When Na2PdO2 (Immm) is calculated with r2SCAN meta-GGA, the magnitude of CQ(O) is 5.56 MHz and the highest O NQR frequency is 1.62 MHz. We ran r2SCAN meta-GGA on PdAgAu2 (#225) and found that its Fermi-level density of states is 0.27 per eV per atom. We ran r2SCAN+U on thulium nickelate (#14) and found that its dNN(Ni–O) is 1.88 Å and its dNN(Tm–O) is 2.19 Å. We ran r2SCAN meta-GGA on Sc2Ni5AlB2 (#127) and found that its wavelength at the reflectance minimum is 490 nm and its reflectivity at the dip is 38 %. We ran r2SCAN meta-GGA on Mg2Al4Si5O18 (#66) and found that its dE_g/dP is 30.8 meV/GPa, its calculated ∂Eg/∂(ln V) is -4.08 eV, its calculated direct band gap deformation potential ∂Eg,dir/∂ln V is -4.08 eV and its hydrostatic bulk modulus is 133 GPa. As measured, Mg2Al4Si5O18 (cordierite) has a bulk modulus of 117 GPa (ceramic, derived from measured Young's and shear moduli, 97% dense, resonance). When GaGeS (#166) is calculated with r2SCAN+rVV10, the electron DOS mass mde is 0.16 m₀, the effective density of states for electrons at T = 300 K is 1.6e+18 cm^-3, the ΔE to next CB is 0.98 eV, the mh* is 0.39 m₀, the hole DOS mass mdh is 1.6 m₀ and the valence-band effective DOS at 300 K is 5.1e+19 cm^-3. When AgPbPuCl6 (#102) is calculated with r2SCAN+rVV10, the energy above the hull (EAH) is 74 meV per atom, the E_coh is 3.66 eV atom⁻¹, the volumetric mass density is 4.83 g cm⁻³ and the E_form (SOC) is -1.629 eV atom⁻¹. When NiIr3Ge4 (#6) is calculated with r2SCAN meta-GGA, the partial DOS of Ni 3d states at EF per eV and Ni atom is 0.28, the partial DOS of Ir 5d states at EF per eV and Ir atom is 0.37, the partial DOS of Ge 4s states at EF per eV and Ge atom is 0.032 and the partial DOS of Ge 4p states at EF per eV and Ge atom is 0.20. When Pd14AlSn (#123) is calculated with r2SCAN meta-GGA, the absorption cross section per unit volume of a small sphere in water from 400 to 700 nm is 18 μm²/μm³ and the absorption cross section per unit volume of a small sphere in water from 700 to 1350 nm is 3.9 μm²/μm³. When BaNiNpSe3 (#63) is calculated with r2SCAN+rVV10, the mean Bader basin volume V_Bader of Ba is 26.5 Å^3, the mean Bader basin volume V_Bader of Ni is 14.5 Å^3, the mean Bader basin volume V_Bader of Np is 20.6 Å^3 and the mean Bader basin volume V_Bader of Se is 30.4 Å^3. We ran r2SCAN meta-GGA on YHfRh (Pnma) and found that its wavelength at the reflectance minimum is 500 nm and its reflectivity at the dip is 41 %. We ran r2SCAN meta-GGA on Pd3CuAu2 (#65) and found that its ρ × λ (worst axis) is 12.8 ×10⁻¹⁶ Ω m². We ran r2SCAN meta-GGA on CuGe (#194) and found that its shear modulus is 35.6 GPa, its modulus of elasticity in tension is 96.1 GPa, its Poisson's ratio is 0.35, its volumetric mass density is 7.41 g cm⁻³, its hydrostatic bulk modulus is 108 GPa and its elastic anisotropy index Aᵁ is 2.5. When Sc6As3Se2S (#12) is calculated with r2SCAN meta-GGA, the atomic volume is 20.1 Å^3/atom. We ran r2SCAN+rVV10 on Ca6Te5 (#12) and found that its mean Bader charge on calcium atoms is 1.41 e and its mean Bader charge on tellurium atoms is -1.52 e. When Rb2Ga2P2S9 (#31) is calculated with r2SCAN+rVV10, the energy above the hull (EAH) is 0.0 meV per atom, the E_coh is 3.67 eV atom⁻¹ and the volumetric mass density is 2.72 g cm⁻³. We ran r2SCAN + spin-orbit coupling on MgTe (Fm-3m) and found that its depth of the split-off band below the valence-band maximum is 0.89 eV, its valence-band spin-splitting energy is 0.00 meV, its α (VB spin splitting) is 0.00 eV Å, its conduction band spin-splitting energy is 0.00 meV and its conduction band spin splitting parameter αc is 0.00 eV Å. We ran r2SCAN+rVV10 on LiTlPb2Cl6 (#146) and found that its enthalpy of formation is -1.47 eV atom⁻¹. When CaPdSi2 (Immm) is calculated with r2SCAN meta-GGA, the imaginary part of the interband dielectric function at 3 eV is 11 and the imaginary part of the interband dielectric function at 5 eV is 7.8. We ran r2SCAN+rVV10 on Rb2LiAsI6 (#79) and found that its enthalpy of formation is -1.03 eV atom⁻¹. We ran r2SCAN meta-GGA on GdNi2As2 (I4/mmm) and found that its mean Bader charge on gadolinium atoms is 1.60 e, its mean Bader charge on nickel atoms is -0.10 e and its mean Bader charge on arsenic atoms is -0.70 e. We ran HSE06 hybrid DFT on LiY3SiS7 (#173) and found that its calculated direct band gap is 3.32 eV and its calculated E_gap with SO coupling is 3.21 eV. When Ca3Ag2F8 (P2/m) is calculated with r2SCAN meta-GGA, the hole effective mass along the a axis is 9.4 m₀ and the m*h,b is 13 m₀. When K2GeTeO6 (#146) is calculated with r2SCAN meta-GGA, the energy above the hull (EAH) is 0.0 meV per atom, the E_coh is 4.14 eV atom⁻¹, the volumetric mass density is 4.36 g cm⁻³ and the E_form (SOC) is -1.646 eV atom⁻¹.